[HSE06] Hf substituting for In near the a-HfO2/a-In2O3 interface, within a-In2O3, 3.0 Å beyond interface 1, first shell of 6 O (remark: one site in one model; a metastable level; the glass itself may hold the carrier; includes rebonding): vertical trap level ET − EV(a-In2O3) for charge +2 → +1 = 1.80 eV, relaxation energy after the vertical transition from charge +2 to +1 = 1.29 eV, 1D configuration coordinate offset ΔQ, charge states +2/+1 = 9.3 amu^½ Å